DFT results

[r²SCAN+rVV10] orthorhombic LiZnCl3 (Cmc2_1, no. 36), (010) surface: surface energy = 0.1 J/m2
[r²SCAN] orthorhombic Hf3Rh4Si4 (Immm, no. 71), (001) surface: surface energy = 2.2 J/m2
[r²SCAN] Ta5Mo4Fe (P4/mmm): computed band gap = 0.0 eV
[r²SCAN] monoclinic Ti8Nb4Ge8H (Pm, no. 6), without spin polarization: volume = 15 Å³/atom
[r²SCAN] rhombohedral Ca3Au4 (R-3, no. 148), (02-21) surface: surface energy = 0.8 J/m2
[r²SCAN+rVV10] monoclinic FeIn24As7Te24 (Cm, no. 8): energy of formation = -0.3 eV/atom
[r²SCAN] monoclinic BaSb2Se4 (P2_1/c, no. 14): bulk modulus = 25 GPa
[HSE] Sm2PdO4 (Cmce): energy of formation = -2.7 eV/atom